First-principles data

Calculations on ScGeTe4 (Cmc21, #36) with PET-OMAD-S (machine-learned potential) (remark: doubtful: it includes the strain energy of another functional's geometry) yield a heat of formation of -0.49 eV/atom. Calculations on the (1 1 0) face of Ag2HgGeS2Te2 (Fmm2, #42) (thickness t = 9.0 Å) with HSE06 (remark: doubtful: the cells may differ in a second way, such as a distortion that only some of them made, so their differences needn't come from the stated change) yield a computed band gap of 1.74 eV.